At the rev-vdW-DF2 level, CH3Cl [Cmc21] (remark: doubtful) shows a hole effective mass m_h* harmonically averaged over directions of 2.275 mₑ.
At the r2SCAN level, TlVN2 [Fd-3m] (remark: doubtful) shows a hole effective mass m_h* harmonically averaged over directions of 0.306 mₑ.
At the r2SCAN level, Ba4SbI5 [Immm] (lattice fixed to that of Ba4AsI5) shows a hole effective mass m_h* harmonically averaged over directions of 0.668 mₑ.
At the r²SCAN+D3(BJ) level, C18H16N2O4 [P-1] (4.5 GPa) (remark: doubtful) shows a hole effective mass m_h* harmonically averaged over directions of 3.180 mₑ.
According to mTASK, B2S2O9 [C2] (+0.5% biaxial strain in the (001) plane) has a hole effective mass m_h* harmonically averaged over directions of 2.886 mₑ.
At the GFN1-xTB (tight binding) level, HfTi7O16 [P1] (+2% uniaxial strain along [001]) shows a hole effective mass m_h* harmonically averaged over directions of 2.668 mₑ, a strain energy per atom of 1.983 meV per atom and a uniaxial tensile stress (negative in compression) of 3.256 GPa.
According to PBEsol, Ag2YGaGeO6 [C2] has a hole effective mass m_h* harmonically averaged over directions of 1.579 mₑ and a 50th-percentile optical transition energy of 6.944 eV.
At the PBEsol level, CsGeTaS5 [P-1] (1 GPa) shows a hole effective mass m_h* harmonically averaged over directions of 0.622 mₑ.
According to AK13, Sc2ZnGeO5 [P3m1] has a hole effective mass m_h* harmonically averaged over directions of 2.543 mₑ.
According to r2SCAN, Mg2CdZnTe4 [Cm] has a hole effective mass m_h* harmonically averaged over directions of 0.449 mₑ.
According to r²SCAN+rVV10, Na2Li2MgZnTe4 [Cm] (uniaxial [010] strain of +3.6%, laterally clamped) has a hole effective mass m_h* harmonically averaged over directions of 0.583 mₑ, a strain energy per atom of 5.854 meV per atom and a uniaxial tensile stress (negative in compression) of 1.879 GPa.
According to EV93, ZnAl4As4S [R3m] has a hole effective mass m_h* harmonically averaged over directions of 0.354 mₑ.
At the r2SCAN level, gallium(III) selenide [P61] (+1% equibiaxial strain in (10-10), other strain components zero) shows a hole effective mass m_h* harmonically averaged over directions of 0.641 mₑ, a strain energy per atom of 1.197 meV per atom and an average in-plane normal stress (+ tensile, − compressive) of 0.890 GPa.
According to LDA, AlBN2 [Pmm2] (4 GPa) has a hole effective mass m_h* harmonically averaged over directions of 1.191 mₑ.
According to PBEsol, CdMg7S6Se2 [P3m1] (+3% equibiaxial strain in (0001), other strain components zero) has a hole effective mass m_h* harmonically averaged over directions of 0.662 mₑ, a strain energy per atom of 15.73 meV per atom and an average in-plane normal stress (+ tensile, − compressive) of 3.430 GPa.
According to r2SCAN, CsPo [Pbam] (ε_biax = +1% in the (001) plane) has a hole effective mass m_h* harmonically averaged over directions of 0.581 mₑ.
According to r2SCAN, BeZn5S4Te2 [P3m1] has a hole effective mass m_h* harmonically averaged over directions of 0.330 mₑ.
According to r²SCAN+SOC, Zn3SnHg2S6 [P1] (remark: doubtful) has a hole effective mass m_h* harmonically averaged over directions of 1.551 mₑ.
At the SCAN level, Ga5AlP2As4 [Pmm2] shows a hole effective mass m_h* harmonically averaged over directions of 0.170 mₑ.
At the PBEsol level, BaCuSeF [P4/nmm] (remark: doubtful) shows a hole effective mass m_h* harmonically averaged over directions of 0.649 mₑ.
According to r2SCAN, In3Ga4P3As4 [R3m] (remark: doubtful: the gap is so narrow that the bands may be inverted) has a hole effective mass m_h* harmonically averaged over directions of 0.140 mₑ.
At the r2SCAN level, YTaO4 [P-4m2] (on the lattice of BiTaO4) shows a hole effective mass m_h* harmonically averaged over directions of 1.852 mₑ.
At the r²SCAN-L level, Pb2SeTe [Cm] shows a hole effective mass m_h* harmonically averaged over directions of 0.226 mₑ and a 50th-percentile optical transition energy of 2.688 eV.
According to PBEsol, Mg4S2SeTe [P3m1] has a hole effective mass m_h* harmonically averaged over directions of 0.483 mₑ.
At the GAM level, SnGe2Si3N8 [Cc] (remark: doubtful) shows a hole effective mass m_h* harmonically averaged over directions of 1.489 mₑ.
According to mBJ, Ba2TlNbO6 [R-3] (uniaxial [0001] strain of +1.6%, laterally clamped) (remark: doubtful) has a hole effective mass m_h* harmonically averaged over directions of 0.771 mₑ.
According to vdW-DF2, NS [P21/c] (remark: doubtful) has a hole effective mass m_h* harmonically averaged over directions of 2.215 mₑ.
According to rVV10, C13H9BrN2O2Te [P21/c] (remark: doubtful) has a hole effective mass m_h* harmonically averaged over directions of 5.060 mₑ.
According to LDA, Ba2Sr2Se3Te [I4/mmm] (8 GPa) (remark: doubtful) has a hole effective mass m_h* harmonically averaged over directions of 0.329 mₑ.
At the rVV10 level, monoclinic benzene (C6H6) (1.5 GPa) (remark: doubtful) shows a hole effective mass m_h* harmonically averaged over directions of 2.119 mₑ.
According to PBEsol, MgZn5Se4Te2 [P31m] has a hole effective mass m_h* harmonically averaged over directions of 0.264 mₑ.
At the PBEsol level, Cd6MgZnS6Se2 [Fmm2] shows a hole effective mass m_h* harmonically averaged over directions of 0.315 mₑ.